First-principles data

Within HSE06 ΔSCF on r2SCAN+rVV10 geometries, an O atom (in C3H9AlNO; bonded to C and Al; accepting 2 H bonds from N) of the adsorbed product of the step N-AlMe(OiPr)* + NH3 → N-Al(NH2)(OiPr)* + CH4 (earlier: AlMe2(OiPr) monomer binds at N-H and loses Me as CH4) on AlN(10-10) with one NH2 on each surface Al atom and one H on each surface N atom (coverage 1.08 per nm²) (remark: not checked against measurements; the product may have lower forms) is found to have a ΔBE(O 1s) vs. O bonded to C and Al in AlMe2(OiPr)(g) of -1.42 eV. the gas-phase reaction MoO2Br2 + SiF(OH)(OSiH3)2 → MoO2(OSiF(OSiH3)2)Br + HBr (second reactant: a molecular model of a silanol beside a fluoride; surface modeled: silica) was studied in transition-state theory with Eckart tunneling on ωB97M-V//ωB97X-D3(BJ) (remark: not checked against measurements), where its log₁₀ of the second-order rate constant (cm³ molecule⁻¹ s⁻¹) in the infinite-pressure limit at 100 °C equals -23.0, its log₁₀ of the second-order rate constant (cm³ molecule⁻¹ s⁻¹) in the infinite-pressure limit at 200 °C equals -21.8, its log₁₀ of the second-order rate constant (cm³ molecule⁻¹ s⁻¹) in the infinite-pressure limit at 300 °C equals -21.0 and its log₁₀ of the second-order rate constant (cm³ molecule⁻¹ s⁻¹) in the infinite-pressure limit at 400 °C equals -20.4. the first intermediate in the aqueous cleavage of the Si-O bond of Si(OH)2F-OSiH3 (a cluster model of SiO2) by HF with acetic acid (3 further explicit waters, etchant at 1 mol/L, its parts already together, associative path; at this point: adduct) was studied in B3LYP-D4/C-PCM, where its Si–O_LG distance (LG: leaving group) equals 1.656 Å. Al0.75Sc0.25N in the zinc blende structure with magnesium occupying 6.25% of the cation sites and compensating vacancies at 2.08% of the nitrogen sites (stress-free, one quasi-random Al33Sc12Mg3N47 cell) was studied in LDA (remark: not checked against measurements), where its energy above the wurtzite phase equals 116.9 meV per formula unit. the gas-phase ion-pair formation e⁻ + SiMe2(iBu) → SiMe2⁻ + iBu⁺ (rearranged) + e⁻ was studied in PBE0-D3(BJ)//ωB97X-D3(BJ) (remark: not checked against measurements), where its thermodynamic threshold energy at 0 K equals 8.58 eV. the reaction Ni(CH2CHCH2)(Cp)* → Ni(cyclo[CCHCHCHCH])(CH2CHCH2)* + H* on Ni(111) was studied in harmonic transition-state theory on r2SCAN+rVV10//rev-vdW-DF2 (remark: the same calculation in rev-vdW-DF2 missed its lab check on barriers), where its log10(kf/s⁻¹) at 200 °C equals 8.6, its log10(kf/s⁻¹) at 300 °C equals 9.4, its log10(kf/s⁻¹) at 400 °C equals 9.9, its log10 of the backward rate constant in site⁻¹ s⁻¹ at 300 °C and unit coverages equals -6.6 and its log10 γ at 300 °C, γ = reaction probability per gas-surface collision equals 0.0. Within HSE06 on r2SCAN geometries, the intrinsic-type stacking fault on the (111) plane of aluminum antimonide (AlSb) [F-43m] (under 3% tensile strain along the plane's normal, counting the work against that constant stress) is found to have an electron potential-energy step across the fault, towards the cation face of 0.006 eV. Within RPBE, interstitial oxygen (O_i) diffusion in rock-salt zirconium nitride [Fm-3m] (path: the lowest for long-range travel) (remark: not checked against measurements) is found to have a diffusion energy barrier of 2.17 eV, a migration volume (positive if pressure raises the barrier) of 3.5 Å3, a biaxial strain sensitivity of the activation energy for migration, (001) plane, tension positive, signed minimum over orientations of -396 meV/%, a highest slope of migration energy vs. tensile biaxial strain in the (001) plane among hop orientations of 77 meV/%, a (∂Em/∂ε)_min over orientations, uniaxial stress along [100], tension positive of -163 meV/% and a largest (most positive) strain coefficient of the migration energy among orientations, under uniaxial tension along [100] of 226 meV/%. a single S adatom on clean TiN(100) was studied in RPBE (remark: the same calculation in r2SCAN+rVV10 missed its lab check on barriers; the program warned about an electronic state), where its hopping barrier along the easiest diffusion direction equals 0.386 eV. Within LAK on r2SCAN geometries, a Ga atom (bonded to 5 O; 3.03 Å from the defect) at an O vacancy holding one H (charge -1; as H on metal; the missing O was bonded to 1 In and 2 Ga; nearest metals Ga at 1.4 Å, In at 1.9 Å, Ga at 2.1 Å, In at 3.4 Å and Ga at 3.5 Å) in amorphous In-Ga-Zn oxide (In:Ga:Zn = 1:4:1) (remark: such values missed their lab check; a learned potential made the glass; metals trap two of the electrons, and in HSE06 such forms are almost never as stable as charge +1) is found to have a ⁷¹Ga quadrupole coupling C_Q (eQV_zz/h) of -7.9 MHz. Within r2SCAN on r2SCAN+rVV10 geometries, a free-standing (100) film of 8 cation layers cut from tetragonal (P42/nmc) Hf0.5Zr0.5O2 (indexed on a 3.6 × 3.6 × 5.2 Å cell, Hf and Zr in alternate planes, with 1 H2O taken up on each face per 37 Å² cell) (remark: the same calculation in r2SCAN+rVV10 missed its lab check; it may have no barrier to the lower form; only metastable) is found to have a surface energy γ (mean of both faces, relative to the crystal and free H2O at 0 K) of 0.70 J m⁻². Within HSE06, wurtzite ZnO with Ti on 2.08% of the cation sites and compensating vacancies on 2.08% of the cation sites (stress-free, one quasi-random Zn46TiO48 cell) (remark: not checked against measurements) is found to have an open-circuit longitudinal sound velocity along the c axis of 6.29 km s⁻¹. the gas-phase reaction SnH2 → Sn + H2 was studied in r2SCAN-D4//PBE0-D3(BJ) (remark: not checked against measurements; spin-orbit coupling is treated only roughly), where its enthalpy of reaction at 298 K equals 56.4 kJ/mol. Within ωB97M-V//ωB97X-D3(BJ), the reactant complex of the gas-phase ligand exchange ReF6 + Al(CH3)3 → Re(CH3)F5 + Al(CH3)2F (doublet) (remark: not checked against measurements; strong spin-orbit coupling is left out) is found to have a relative enthalpy at 298 K (vs. separated reactants) of -21.0 kJ/mol. Within r2SCAN+rVV10//rev-vdW-DF2, the reaction Rh(cod)(Cp)* → Rh(cyclo[CCH2CH2CHCHCH2CH2CH])(Cp)* + H* on Rh(211) (cod: 1,5-cyclooctadiene) (remark: the same calculation in rev-vdW-DF2 missed its lab check; the slab's lower magnetic state isn't used) is found to have an intrinsic activation energy of the surface step, from the adsorbed reactant of 0.33 eV and a transition-state energy referenced to the vapor-phase reactant of -3.44 eV. An ordered monolayer of the phosphonic acid C4H11O3P (R-PO(OH)2 → RPO3H* + ½ H2, R = butyl) on bare Ta(110) (3.72 molecules per nm², 2 per cell) was studied in rev-vdW-DF2 (remark: this kind of calculation missed its lab check), where its ML thickness (top atom of uncoated substrate to top atom of film, leaving out H) equals 6.3 Å. Within ωB97X-D3(BJ), gaseous AlMe2(OCH2CF3)⁻ (doublet, anion of: dimethyl(2,2,2-trifluoroethoxo)aluminium) is found to have a length of the shortest bond between central Al and ligand C of 1.996 Å, a center-to-ligand d_max(Al–C) of 2.009 Å, an Al–O separation of 1.798 Å, a bond angle ∠(C–Al–C) of 113 deg, a min ∠C-Al-O of 106 deg and a maximum C–Al–O valence angle of 108 deg. Within r2SCAN+rVV10, the reaction Hf(NMe2)4 → C8H23HfN4* + H* (by C-H scission; Hf(NMe2)4 = tetrakis(dimethylamido)hafnium) at a full inhibitor layer of chlorotrimethylsilane (bound by SiMe3Cl → SiC3H8Cl* + ½ H2; 1.9 per nm²), less one molecule per cell, on bare (0001) face of ruthenium (1.57 nm² cell) (remark: the inhibitors move aside, over an unknown barrier; the reference layer relaxed to a lower form) is found to have a QTAIM charge of the reacting Ru atom at the transition state of 0.06 e, a QTAIM charge of the reacting C atom at the transition state of 0.21 e and a QTAIM charge of the reacting H atom at the transition state of -0.03 e. RbAgF3 [I4/mcm] (r2SCAN structure) was studied in r2SCAN + Boltzmann transport with a constant relaxation time (remark: this method missed its lab check on Hall coefficients for a constant mean free path; the mean Hall coefficient's sign depends on the scattering that is assumed), where its weak-field ordinary Hall coefficient at 295 K with the magnetic field along the a axis equals 1.84 ×10⁻¹⁰ m³/C, its 295 K low-field ordinary Hall coefficient (B along c, electrons negative, holes positive) equals 8.03 ×10⁻¹⁰ m³/C and its direction-averaged ordinary low-field Hall coefficient RH at 295 K (negative for electrons) equals 3.90 ×10⁻¹⁰ m³/C. A Zn atom (bonded to 5 O; to 4 O without the defect; 2.38 Å from the defect) at interstitial H (charge -1; as a hydroxyl; nearest metals In at 2.2 Å, Zn at 2.4 Å, Zn at 2.5 Å, In at 2.5 Å and In at 2.9 Å) in non-crystalline In–Ga–Zn oxide with [In]:[Ga]:[Zn] = 5:1:6 was studied in HSE06 on r2SCAN geometries (remark: such values missed their lab check; a learned potential made the glass; metals trap two of the electrons, and in HSE06 such forms are almost never as stable as charge +1; includes a lasting rearrangement of the glass), where its nuclear quadrupole coupling constant C_Q of ⁶⁷Zn equals 15.6 MHz. Within HSE06-D3(BJ)//r2SCAN+rVV10, the reaction Mg* + 2 Cl* → Mg vacancy + MgCl2(g) at a top Mg atom (originally bonded to 5 Cl) on (10-14) surface of MgCl2 (1.56 nm² cell) (remark: not checked against measurements) is found to have a ΔE_des of the etch product of 3.48 eV. Within r2SCAN+rVV10, the reaction O-[C3H9Si]* + HfCl4 → O-HfCl3* + [C3H9Si]Cl at a full inhibitor layer of (dimethylamino)trimethylsilane (bound by SiMe3(NMe2) + H* → SiC3H9* + C2H7N; 2.8 per nm²) on amorphous SiO2 surface with an OH density of 4.1 nm⁻² (1.45 nm² cell) (remark: one patch of a glass that a learned potential made; the slab has a lower form) is found to have a QTAIM charge of the reacting O atom at the transition state of -1.54 e, a QTAIM charge of the reacting Si atom at the transition state of 2.82 e, a QTAIM charge of the reacting Hf atom at the transition state of 2.55 e and a QTAIM charge of the reacting Cl atom at the transition state of -0.66 e. Within r2SCAN, an O atom (bonded to 4 Hf at 2.04 to 2.83 Å; 2.6 Å from the defect's centre; 4.5 Å into the amorphous HfO2 from the electrode's outer plane) at an O vacancy (4.3 Å into the amorphous HfO2 from the electrode's outer plane) in a stack of amorphous HfO2 sandwiched between TiN(001) electrodes (remark: one small model of the interface; the stack has a lower, rebuilt form) is found to have a ground-state Bader charge of O of -1.36 e and an occupancy gain of the atom carrying the core hole (states within about ±1 eV of EF) of 0.00. an isolated pair of neutral Y and Au atoms (lowest electronic state found, head-on collision, by centre-of-mass energy) was studied in scalar-relativistic LDA (remark: not checked against measurements), where its minimum approach distance at an energy of 1000 eV equals 0.721 Å and its minimum approach distance at an energy of 3000 eV equals 0.526 Å.